Compound, Symmetry, Case, Functional, Remark, Result
AgNi5, Pmmm, -, BEEF-vdW, -, net magnetization 0.49 Bohr magnetons per atom
TiCoNiGa, I-4m2, under an applied pressure of 4 GPa, r²SCAN, -, wavenumber of the lowest-lying optical phonon at the Brillouin zone centre (negative if imaginary) 166.6 cm⁻¹
InGeTe3, P-31m, -, rVV10, -, wavenumber of the lowest-lying optical phonon at the Brillouin zone centre (negative if imaginary) -29.93 cm⁻¹
Ca2Pt3Ag, R-3m, -, r²SCAN, -, e-ph resistivity at 300 K (I ∥ ab) 20.86 uOhm cm; c-axis electron-phonon resistivity at 300 K 20.50 uOhm cm; electron-phonon coupling parameter 0.347; average distance an electron travels between collisions at 300 K 8.066 nm
ZnPb3O4, Pmm2, using the ZnSn3O4 cell parameters, rVV10, without LO-TO splitting, top zone-centre optical mode 576 cm⁻¹
beryllium dihydride (BeH2), I-42d, uniaxially strained by -1.2% along [100], RS-DDH, -, calculated energy band gap 6.90 eV
BaSrPd2Zn2, P-3m1, -, PET-OMAD-S (machine-learned potential), -, ΔEf -0.50 eV per atom
RbNaCdO2, C2/m, -, HSE06, -, calculated smallest direct gap 2.508 eV